1. cubic yttrium oxide in Ia$\bar{3}$, Y-site Bi (BiY), at the Y site with 6 O neighbors (average distance 2.28 Å), spin moment 0 μB in the -2 charge state and 1 μB in the -3 charge state, with the -3 charge state in a metastable structure: hybrid DFT (HSE06) (remark: one charge is never the lowest (negative U); one charge would lose its carrier to a band; from an extrapolated curve; such barriers missed their lab check, and real ones can be far lower) classical electron capture barrier at charge -2 from the configuration coordinate diagram 0.37 eV, Marcus activation energy for electron capture by the defect in charge state -2 0.37 eV